At the PET-OMAD-S (machine-learned potential) level, Cu3Au3Ga2 intermetallic (Fmmm, No. 69) shows a shear modulus (Hill average) of 24.57 GPa, a Young's modulus (Hill average) of 69.44 GPa, a highest zone-centre vibration of the computed cell of 196.6 cm⁻¹, a Poisson's ratio (Hill average) of 0.413, a longitudinal speed of sound in a polycrystal of 3.543 km/s and a transverse speed of sound in a polycrystal of 1.363 km/s.

At the AM05 level, Ti4RhPd (P4/mmm) shows a volume of 15.2 Å³/atom.